With HSE06, we obtain for nickel sulfate (Cmcm) (remark: without scattering by spins) an a-axis lattice thermal conductivity at room temperature (BTE, HSE06) of 9.33 W/m·K, a lattice thermal conductivity along the b axis at room temperature from the Boltzmann transport equation with HSE06 of 7.61 W/m·K, a HSE06 κph(300 K) along the crystallographic c axis from the Peierls–Boltzmann equation of 6.52 W/m·K, a κL,avg (300 K, isotopically pure, BTE, HSE06) of 7.96 W/m·K and a HSE06 BTE lattice thermal conductivity κL in the best-conducting direction at room temperature of 9.33 W/m·K.

Calculations on CuGa3As2Se2 (P-4m2) with HSE06 yield an a-axis lattice thermal conductivity at room temperature (BTE, HSE06) of 11.51 W/m·K, a lattice thermal conductivity along the b axis at room temperature from the Boltzmann transport equation with HSE06 of 11.51 W/m·K, a HSE06 κph(300 K) along the crystallographic c axis from the Peierls–Boltzmann equation of 6.08 W/m·K, a Λ at κ_cum/κL = 0.5 (HSE06 phonon BTE, 300 K) of 147.0 nm, a κL,avg (300 K, isotopically pure, BTE, HSE06) of 9.83 W/m·K and a fractional four-phonon scattering rate Γ4/Γ_tot of heat-carrying phonons at room temperature from the HSE06 Boltzmann transport equation (BTE) of 12.4 %.

Calculations on SrLaMgRuO6 (Pc) with HSE06 (remark: without scattering by spins) yield an a-axis lattice thermal conductivity at room temperature (BTE, HSE06) of 3.62 W/m·K, a lattice thermal conductivity along the b axis at room temperature from the Boltzmann transport equation with HSE06 of 3.15 W/m·K, a HSE06 κph(300 K) along the crystallographic c axis from the Peierls–Boltzmann equation of 3.62 W/m·K, a κL,avg (300 K, isotopically pure, BTE, HSE06) of 3.48 W/m·K and a HSE06 BTE lattice thermal conductivity κL in the best-conducting direction at room temperature of 3.65 W/m·K.

Calculations on Sc3GaO6 (R-3) with HSE06 yield an a-axis lattice thermal conductivity at room temperature (BTE, HSE06) of 12.65 W/m·K, a lattice thermal conductivity along the b axis at room temperature from the Boltzmann transport equation with HSE06 of 12.65 W/m·K, a HSE06 κph(300 K) along the crystallographic c axis from the Peierls–Boltzmann equation of 11.68 W/m·K, a Λ at κ_cum/κL = 0.5 (HSE06 phonon BTE, 300 K) of 61.0 nm, a κL,avg (300 K, isotopically pure, BTE, HSE06) of 12.36 W/m·K and a fractional four-phonon scattering rate Γ4/Γ_tot of heat-carrying phonons at room temperature from the HSE06 Boltzmann transport equation (BTE) of 2.6 %.

With HSE06, we obtain for CuInSnS4 thiospinel (Imma) an a-axis lattice thermal conductivity at room temperature (BTE, HSE06) of 2.81 W/m·K, a lattice thermal conductivity along the b axis at room temperature from the Boltzmann transport equation with HSE06 of 1.88 W/m·K, a HSE06 κph(300 K) along the crystallographic c axis from the Peierls–Boltzmann equation of 2.58 W/m·K, a Λ at κ_cum/κL = 0.5 (HSE06 phonon BTE, 300 K) of 43.2 nm, a κL,avg (300 K, isotopically pure, BTE, HSE06) of 2.43 W/m·K and a fractional four-phonon scattering rate Γ4/Γ_tot of heat-carrying phonons at room temperature from the HSE06 Boltzmann transport equation (BTE) of 13.1 %.

Calculations on Rb2MgGeTe4 (I-42m) with HSE06 yield an a-axis lattice thermal conductivity at room temperature (BTE, HSE06) of 0.45 W/m·K, a lattice thermal conductivity along the b axis at room temperature from the Boltzmann transport equation with HSE06 of 0.45 W/m·K, a HSE06 κph(300 K) along the crystallographic c axis from the Peierls–Boltzmann equation of 1.30 W/m·K, a Λ at κ_cum/κL = 0.5 (HSE06 phonon BTE, 300 K) of 8.1 nm, a κL,avg (300 K, isotopically pure, BTE, HSE06) of 0.74 W/m·K and a fractional four-phonon scattering rate Γ4/Γ_tot of heat-carrying phonons at room temperature from the HSE06 Boltzmann transport equation (BTE) of 15.5 %.

With HSE06, we obtain for HgS (P63mc) (remark: k-mesh untested) an a-axis lattice thermal conductivity at room temperature (BTE, HSE06) of 1.66 W/m·K, a lattice thermal conductivity along the b axis at room temperature from the Boltzmann transport equation with HSE06 of 1.66 W/m·K, a HSE06 κph(300 K) along the crystallographic c axis from the Peierls–Boltzmann equation of 2.02 W/m·K, a κL,avg (300 K, isotopically pure, BTE, HSE06) of 1.79 W/m·K and a HSE06 BTE lattice thermal conductivity κL in the best-conducting direction at room temperature of 2.02 W/m·K.

With HSE06, we obtain for double perovskite Ca2InOsO6 (remark: without scattering by spins) an a-axis lattice thermal conductivity at room temperature (BTE, HSE06) of 5.36 W/m·K, a lattice thermal conductivity along the b axis at room temperature from the Boltzmann transport equation with HSE06 of 5.24 W/m·K, a HSE06 κph(300 K) along the crystallographic c axis from the Peierls–Boltzmann equation of 5.34 W/m·K, a κL,avg (300 K, isotopically pure, BTE, HSE06) of 5.48 W/m·K and a HSE06 BTE lattice thermal conductivity κL in the best-conducting direction at room temperature of 5.98 W/m·K.

Calculations on LaZnPO (R-3m) with HSE06 yield an a-axis lattice thermal conductivity at room temperature (BTE, HSE06) of 10.00 W/m·K, a lattice thermal conductivity along the b axis at room temperature from the Boltzmann transport equation with HSE06 of 10.00 W/m·K, a HSE06 κph(300 K) along the crystallographic c axis from the Peierls–Boltzmann equation of 6.18 W/m·K, a Λ at κ_cum/κL = 0.5 (HSE06 phonon BTE, 300 K) of 87.5 nm, a κL,avg (300 K, isotopically pure, BTE, HSE06) of 8.89 W/m·K and a fractional four-phonon scattering rate Γ4/Γ_tot of heat-carrying phonons at room temperature from the HSE06 Boltzmann transport equation (BTE) of 5.0 %.

With HSE06, we obtain for barium antimonate (P-31m) an a-axis lattice thermal conductivity at room temperature (BTE, HSE06) of 10.87 W/m·K, a lattice thermal conductivity along the b axis at room temperature from the Boltzmann transport equation with HSE06 of 10.87 W/m·K, a HSE06 κph(300 K) along the crystallographic c axis from the Peierls–Boltzmann equation of 3.85 W/m·K, a Λ at κ_cum/κL = 0.5 (HSE06 phonon BTE, 300 K) of 25.5 nm, a κL,avg (300 K, isotopically pure, BTE, HSE06) of 8.60 W/m·K and a fractional four-phonon scattering rate Γ4/Γ_tot of heat-carrying phonons at room temperature from the HSE06 Boltzmann transport equation (BTE) of 8.2 %.

With HSE06, we obtain for ilmenite-type ZnGeO3 (R-3) an a-axis lattice thermal conductivity at room temperature (BTE, HSE06) of 10.21 W/m·K, a lattice thermal conductivity along the b axis at room temperature from the Boltzmann transport equation with HSE06 of 10.21 W/m·K, a HSE06 κph(300 K) along the crystallographic c axis from the Peierls–Boltzmann equation of 6.37 W/m·K, a Λ at κ_cum/κL = 0.5 (HSE06 phonon BTE, 300 K) of 41.0 nm, a κL,avg (300 K, isotopically pure, BTE, HSE06) of 9.07 W/m·K and a fractional four-phonon scattering rate Γ4/Γ_tot of heat-carrying phonons at room temperature from the HSE06 Boltzmann transport equation (BTE) of 10.1 %.

With HSE06, we obtain for Ag3V2O8 (P-1) (remark: without scattering by spins, k-mesh untested) an a-axis lattice thermal conductivity at room temperature (BTE, HSE06) of 4.86 W/m·K, a lattice thermal conductivity along the b axis at room temperature from the Boltzmann transport equation with HSE06 of 6.13 W/m·K, a HSE06 κph(300 K) along the crystallographic c axis from the Peierls–Boltzmann equation of 3.12 W/m·K, a κL,avg (300 K, isotopically pure, BTE, HSE06) of 4.57 W/m·K and a HSE06 BTE lattice thermal conductivity κL in the best-conducting direction at room temperature of 6.55 W/m·K.

Calculations on magnesium zirconate (R3c) with HSE06 yield an a-axis lattice thermal conductivity at room temperature (BTE, HSE06) of 9.89 W/m·K, a lattice thermal conductivity along the b axis at room temperature from the Boltzmann transport equation with HSE06 of 9.89 W/m·K, a HSE06 κph(300 K) along the crystallographic c axis from the Peierls–Boltzmann equation of 11.12 W/m·K, a Λ at κ_cum/κL = 0.5 (HSE06 phonon BTE, 300 K) of 47.2 nm, a κL,avg (300 K, isotopically pure, BTE, HSE06) of 10.44 W/m·K and a fractional four-phonon scattering rate Γ4/Γ_tot of heat-carrying phonons at room temperature from the HSE06 Boltzmann transport equation (BTE) of 3.7 %.

With HSE06, we obtain for CuInSeS (I2_12_12_1) an a-axis lattice thermal conductivity at room temperature (BTE, HSE06) of 5.77 W/m·K, a lattice thermal conductivity along the b axis at room temperature from the Boltzmann transport equation with HSE06 of 5.46 W/m·K, a HSE06 κph(300 K) along the crystallographic c axis from the Peierls–Boltzmann equation of 5.54 W/m·K, a Λ at κ_cum/κL = 0.5 (HSE06 phonon BTE, 300 K) of 191.5 nm, a κL,avg (300 K, isotopically pure, BTE, HSE06) of 5.61 W/m·K and a fractional four-phonon scattering rate Γ4/Γ_tot of heat-carrying phonons at room temperature from the HSE06 Boltzmann transport equation (BTE) of 17.5 %.

With HSE06, we obtain for magnesium tin nitride (Pna2_1) an a-axis lattice thermal conductivity at room temperature (BTE, HSE06) of 45.35 W/m·K, a lattice thermal conductivity along the b axis at room temperature from the Boltzmann transport equation with HSE06 of 45.38 W/m·K, a HSE06 κph(300 K) along the crystallographic c axis from the Peierls–Boltzmann equation of 47.57 W/m·K, a Λ at κ_cum/κL = 0.5 (HSE06 phonon BTE, 300 K) of 403.2 nm, a κL,avg (300 K, isotopically pure, BTE, HSE06) of 50.70 W/m·K and a fractional four-phonon scattering rate Γ4/Γ_tot of heat-carrying phonons at room temperature from the HSE06 Boltzmann transport equation (BTE) of 2.4 %.

Calculations on BeGeN2 (Pna2_1) with HSE06 yield an a-axis lattice thermal conductivity at room temperature (BTE, HSE06) of 68.43 W/m·K, a lattice thermal conductivity along the b axis at room temperature from the Boltzmann transport equation with HSE06 of 72.25 W/m·K, a HSE06 κph(300 K) along the crystallographic c axis from the Peierls–Boltzmann equation of 71.92 W/m·K, a Λ at κ_cum/κL = 0.5 (HSE06 phonon BTE, 300 K) of 316.4 nm, a κL,avg (300 K, isotopically pure, BTE, HSE06) of 83.49 W/m·K and a fractional four-phonon scattering rate Γ4/Γ_tot of heat-carrying phonons at room temperature from the HSE06 Boltzmann transport equation (BTE) of 1.0 %.

Calculations on BaCrTeO6 (C2) with HSE06 (remark: without scattering by spins) yield an a-axis lattice thermal conductivity at room temperature (BTE, HSE06) of 3.47 W/m·K, a lattice thermal conductivity along the b axis at room temperature from the Boltzmann transport equation with HSE06 of 3.49 W/m·K, a HSE06 κph(300 K) along the crystallographic c axis from the Peierls–Boltzmann equation of 2.08 W/m·K, a κL,avg (300 K, isotopically pure, BTE, HSE06) of 3.02 W/m·K and a HSE06 BTE lattice thermal conductivity κL in the best-conducting direction at room temperature of 3.49 W/m·K.

With HSE06, we obtain for LaPr3Al4O12 (R32) an a-axis lattice thermal conductivity at room temperature (BTE, HSE06) of 6.29 W/m·K, a lattice thermal conductivity along the b axis at room temperature from the Boltzmann transport equation with HSE06 of 6.29 W/m·K, a HSE06 κph(300 K) along the crystallographic c axis from the Peierls–Boltzmann equation of 8.82 W/m·K, a Λ at κ_cum/κL = 0.5 (HSE06 phonon BTE, 300 K) of 3.6 nm, a κL,avg (300 K, isotopically pure, BTE, HSE06) of 7.14 W/m·K and a fractional four-phonon scattering rate Γ4/Γ_tot of heat-carrying phonons at room temperature from the HSE06 Boltzmann transport equation (BTE) of 10.2 %.

With HSE06, we obtain for SnMo2O8 (P2/c) an a-axis lattice thermal conductivity at room temperature (BTE, HSE06) of 6.60 W/m·K, a lattice thermal conductivity along the b axis at room temperature from the Boltzmann transport equation with HSE06 of 5.16 W/m·K, a HSE06 κph(300 K) along the crystallographic c axis from the Peierls–Boltzmann equation of 7.02 W/m·K, a Λ at κ_cum/κL = 0.5 (HSE06 phonon BTE, 300 K) of 52.9 nm, a κL,avg (300 K, isotopically pure, BTE, HSE06) of 6.14 W/m·K and a fractional four-phonon scattering rate Γ4/Γ_tot of heat-carrying phonons at room temperature from the HSE06 Boltzmann transport equation (BTE) of 5.4 %.

With HSE06, we obtain for α-Zr2O(PO4)2 (C2/m) an a-axis lattice thermal conductivity at room temperature (BTE, HSE06) of 4.58 W/m·K, a lattice thermal conductivity along the b axis at room temperature from the Boltzmann transport equation with HSE06 of 8.89 W/m·K, a HSE06 κph(300 K) along the crystallographic c axis from the Peierls–Boltzmann equation of 3.46 W/m·K, a Λ at κ_cum/κL = 0.5 (HSE06 phonon BTE, 300 K) of 40.2 nm, a κL,avg (300 K, isotopically pure, BTE, HSE06) of 6.07 W/m·K and a fractional four-phonon scattering rate Γ4/Γ_tot of heat-carrying phonons at room temperature from the HSE06 Boltzmann transport equation (BTE) of 17.3 %. In the lab, Zr2O(PO4)2 (β, Cmce) shows a thermal conductivity of 4.01 W/(m K) (ceramic, 298 K, about 96% dense).

Calculations on YCuSeS (P3m1) with HSE06 yield an a-axis lattice thermal conductivity at room temperature (BTE, HSE06) of 3.14 W/m·K, a lattice thermal conductivity along the b axis at room temperature from the Boltzmann transport equation with HSE06 of 3.14 W/m·K, a HSE06 κph(300 K) along the crystallographic c axis from the Peierls–Boltzmann equation of 2.23 W/m·K, a Λ at κ_cum/κL = 0.5 (HSE06 phonon BTE, 300 K) of 59.7 nm, a κL,avg (300 K, isotopically pure, BTE, HSE06) of 2.85 W/m·K and a fractional four-phonon scattering rate Γ4/Γ_tot of heat-carrying phonons at room temperature from the HSE06 Boltzmann transport equation (BTE) of 13.0 %.

Calculations on zinc-blende BePo (F-43m) with HSE06 yield an a-axis lattice thermal conductivity at room temperature (BTE, HSE06) of 57.27 W/m·K, a lattice thermal conductivity along the b axis at room temperature from the Boltzmann transport equation with HSE06 of 57.27 W/m·K, a HSE06 κph(300 K) along the crystallographic c axis from the Peierls–Boltzmann equation of 57.27 W/m·K, a Λ at κ_cum/κL = 0.5 (HSE06 phonon BTE, 300 K) of 174.5 nm, a κL,avg (300 K, isotopically pure, BTE, HSE06) of 57.27 W/m·K and a fractional four-phonon scattering rate Γ4/Γ_tot of heat-carrying phonons at room temperature from the HSE06 Boltzmann transport equation (BTE) of 13.6 %.

With HSE06, we obtain for BaBi2O6 (P-31m) an a-axis lattice thermal conductivity at room temperature (BTE, HSE06) of 5.56 W/m·K, a lattice thermal conductivity along the b axis at room temperature from the Boltzmann transport equation with HSE06 of 5.56 W/m·K, a HSE06 κph(300 K) along the crystallographic c axis from the Peierls–Boltzmann equation of 2.61 W/m·K, a Λ at κ_cum/κL = 0.5 (HSE06 phonon BTE, 300 K) of 25.3 nm, a κL,avg (300 K, isotopically pure, BTE, HSE06) of 4.59 W/m·K and a fractional four-phonon scattering rate Γ4/Γ_tot of heat-carrying phonons at room temperature from the HSE06 Boltzmann transport equation (BTE) of 8.0 %.

Calculations on clinopyroxene NaScGe2O6 with HSE06 yield an a-axis lattice thermal conductivity at room temperature (BTE, HSE06) of 2.53 W/m·K, a lattice thermal conductivity along the b axis at room temperature from the Boltzmann transport equation with HSE06 of 2.79 W/m·K, a HSE06 κph(300 K) along the crystallographic c axis from the Peierls–Boltzmann equation of 4.21 W/m·K, a Λ at κ_cum/κL = 0.5 (HSE06 phonon BTE, 300 K) of 16.6 nm, a κL,avg (300 K, isotopically pure, BTE, HSE06) of 3.16 W/m·K and a fractional four-phonon scattering rate Γ4/Γ_tot of heat-carrying phonons at room temperature from the HSE06 Boltzmann transport equation (BTE) of 18.0 %.

With HSE06, we obtain for Hf2(CN2)N2 (P-3m1) an a-axis lattice thermal conductivity at room temperature (BTE, HSE06) of 3.44 W/m·K, a lattice thermal conductivity along the b axis at room temperature from the Boltzmann transport equation with HSE06 of 3.44 W/m·K, a HSE06 κph(300 K) along the crystallographic c axis from the Peierls–Boltzmann equation of 3.25 W/m·K, a Λ at κ_cum/κL = 0.5 (HSE06 phonon BTE, 300 K) of 9.4 nm, a κL,avg (300 K, isotopically pure, BTE, HSE06) of 3.38 W/m·K and a fractional four-phonon scattering rate Γ4/Γ_tot of heat-carrying phonons at room temperature from the HSE06 Boltzmann transport equation (BTE) of 22.0 %.

Calculations on BaLu2O4 (Cmcm) with HSE06 yield an a-axis lattice thermal conductivity at room temperature (BTE, HSE06) of 9.27 W/m·K, a lattice thermal conductivity along the b axis at room temperature from the Boltzmann transport equation with HSE06 of 5.96 W/m·K, a HSE06 κph(300 K) along the crystallographic c axis from the Peierls–Boltzmann equation of 5.62 W/m·K, a Λ at κ_cum/κL = 0.5 (HSE06 phonon BTE, 300 K) of 24.8 nm, a κL,avg (300 K, isotopically pure, BTE, HSE06) of 6.96 W/m·K and a fractional four-phonon scattering rate Γ4/Γ_tot of heat-carrying phonons at room temperature from the HSE06 Boltzmann transport equation (BTE) of 7.0 %.

Calculations on double perovskite Ba2ScNbO6 with HSE06 yield an a-axis lattice thermal conductivity at room temperature (BTE, HSE06) of 6.60 W/m·K, a lattice thermal conductivity along the b axis at room temperature from the Boltzmann transport equation with HSE06 of 6.60 W/m·K, a HSE06 κph(300 K) along the crystallographic c axis from the Peierls–Boltzmann equation of 6.60 W/m·K, a Λ at κ_cum/κL = 0.5 (HSE06 phonon BTE, 300 K) of 13.9 nm, a κL,avg (300 K, isotopically pure, BTE, HSE06) of 6.62 W/m·K and a fractional four-phonon scattering rate Γ4/Γ_tot of heat-carrying phonons at room temperature from the HSE06 Boltzmann transport equation (BTE) of 8.8 %.

Calculations on CoPt3O6 (Cmmm) with HSE06 (remark: without scattering by spins) yield an a-axis lattice thermal conductivity at room temperature (BTE, HSE06) of 27.09 W/m·K, a lattice thermal conductivity along the b axis at room temperature from the Boltzmann transport equation with HSE06 of 21.27 W/m·K, a HSE06 κph(300 K) along the crystallographic c axis from the Peierls–Boltzmann equation of 40.30 W/m·K, a κL,avg (300 K, isotopically pure, BTE, HSE06) of 29.84 W/m·K and a HSE06 BTE lattice thermal conductivity κL in the best-conducting direction at room temperature of 40.30 W/m·K.

With HSE06, we obtain for Ho2CuS (Cmcm) (remark: without scattering by electrons; metallic, and in good metals electrons carry most of the heat; the lattice part leaves out scattering by electrons, so may be too high) an a-axis lattice thermal conductivity at room temperature (BTE, HSE06) of 6.48 W/m·K, a lattice thermal conductivity along the b axis at room temperature from the Boltzmann transport equation with HSE06 of 1.96 W/m·K, a HSE06 κph(300 K) along the crystallographic c axis from the Peierls–Boltzmann equation of 6.94 W/m·K, a κL,avg (300 K, isotopically pure, BTE, HSE06) of 5.16 W/m·K and a HSE06 BTE lattice thermal conductivity κL in the best-conducting direction at room temperature of 6.94 W/m·K.

With HSE06, we obtain for ordered Mg0.8Hg0.2S (R3m) an a-axis lattice thermal conductivity at room temperature (BTE, HSE06) of 10.86 W/m·K, a lattice thermal conductivity along the b axis at room temperature from the Boltzmann transport equation with HSE06 of 10.86 W/m·K, a HSE06 κph(300 K) along the crystallographic c axis from the Peierls–Boltzmann equation of 1.58 W/m·K, a Λ at κ_cum/κL = 0.5 (HSE06 phonon BTE, 300 K) of 24.9 nm, a κL,avg (300 K, isotopically pure, BTE, HSE06) of 8.09 W/m·K and a four-phonon contribution to the total scattering rate of heat-carrying phonons at room temperature (HSE06) of 18.2 %.

With HSE06, we obtain for Ga2Te3 (Cc) an a-axis lattice thermal conductivity at room temperature (BTE, HSE06) of 3.17 W/m·K, a lattice thermal conductivity along the b axis at room temperature from the Boltzmann transport equation with HSE06 of 2.45 W/m·K, a HSE06 κph(300 K) along the crystallographic c axis from the Peierls–Boltzmann equation of 3.47 W/m·K, a Λ at κ_cum/κL = 0.5 (HSE06 phonon BTE, 300 K) of 74.5 nm, a κL,avg (300 K, isotopically pure, BTE, HSE06) of 3.01 W/m·K and a fractional four-phonon scattering rate Γ4/Γ_tot of heat-carrying phonons at room temperature from the HSE06 Boltzmann transport equation (BTE) of 13.5 %. In experiments on Ga2Te3 (F-43m), the thermal conductivity is 0.013 W/(cm K).

Calculations on CuHg2AlTe4 (Pmn21) with HSE06 yield an a-axis lattice thermal conductivity at room temperature (BTE, HSE06) of 1.68 W/m·K, a lattice thermal conductivity along the b axis at room temperature from the Boltzmann transport equation with HSE06 of 1.14 W/m·K, a HSE06 κph(300 K) along the crystallographic c axis from the Peierls–Boltzmann equation of 1.47 W/m·K, a Λ at κ_cum/κL = 0.5 (HSE06 phonon BTE, 300 K) of 111.6 nm, a κL,avg (300 K, isotopically pure, BTE, HSE06) of 1.44 W/m·K and a fractional four-phonon scattering rate Γ4/Γ_tot of heat-carrying phonons at room temperature from the HSE06 Boltzmann transport equation (BTE) of 20.7 %.